Q: What does HSE06@PBE give for Y2LuLaO6 in No. 156 ((0001) in-plane biaxial strain of -2.25%, no out-of-plane cell relaxation)?
A: The calculated minimum direct energy gap is 6.302 eV.

Q: What does r2SCAN give for NbTiN2 in No. 123 (uniaxially strained by +1% along [001], zero transverse strain)?
A: The calculated band gap Eg is 0.00 eV.

Task: estimate the PBEsol result for Al2Ga4N3P3 in No. 156 ((0001)-plane biaxial strain: +2%).
Answer: strain perpendicular to the (0001) plane -1.042 %

Task: estimate the vdW-DF-C09 result for Sn2Cu3Ag3 in No. 6 ((001)-plane biaxial strain: +1.5%).
Answer: N(E) within ~0.2 eV of EF 0.246 states/eV per atom

Q: What does PBEsol give for SnPdAg2 in No. 6 ((001)-plane biaxial strain: +2%)?
A: The N(E) within ~0.2 eV of EF is 0.400 states/eV per atom.

Task: estimate the PBE result for CuIn2 in No. 164.
Answer: ρ0λ within the basal plane 8.578 10⁻¹⁶ Ω m² and out-of-plane (c-axis) ρλ product 11.76 10⁻¹⁶ Ω m²

Task: estimate the AM05 result for ordered Mg0.5Hg0.25Zn0.25O in No. 99 (remark: doubtful).
Answer: N(E) within ~0.2 eV of EF 0.047 states/eV per atom

Q: What does PBEsol give for SnMgGe2N4 in No. 8 (P = 10 GPa) (remark: doubtful)?
A: The direction-averaged hole mass mh (harmonic mean) is 0.707 m0.

Task: estimate the MACE-MPA-0 (machine-learned potential) result for GaSr3PO7 in No. 186 (remark: without LO-TO splitting).
Answer: ω_max(Γ) 1129 cm-1

Task: estimate the PBE result for HfBa2O4 in No. 139 (P = 8 GPa) (remark: doubtful).
Answer: distance from barium to the closest atom in its first coordination shell 2.590 angstrom

Task: estimate the LDA result for GaBP2 in No. 164 (using the AlBP2 cell parameters).
Answer: N(E) within ~0.2 eV of EF 0.298 states/eV per atom

Q: What does HSE06@PBE give for LiNbO3-type ZnGeO3 in R3c (+1% biaxial strain in the (10-10) plane)?
A: The calculated band gap Eg is 2.87 eV.

Task: estimate the PBE result for ordered SnZr0.5Ti0.5O3 in No. 38.
Answer: V/N 14.6 Å3/atom

Task: estimate the PBE result for ordered Ge0.4Si0.6 in No. 166 ((11-20)-plane biaxial strain: +1.5%).
Answer: strain energy Es 5.163 meV atom⁻¹ and ⟨σ∥⟩ (tension positive) 2.571 GPa

Q: What does PET-MAD-S 1.6 (machine-learned potential) give for PtSrSb in No. 187?
A: The E_f is -1.08 eV per atom.

Q: What does GFN1-xTB (tight binding) give for CSi7 in No. 38 ((100) in-plane biaxial strain of +2.4%, no out-of-plane cell relaxation)?
A: The N(E) within ~0.2 eV of EF is 0.135 states/eV per atom, the strain energy Es is 14.77 meV atom⁻¹ and the ⟨σ∥⟩ (tension positive) is 5.072 GPa.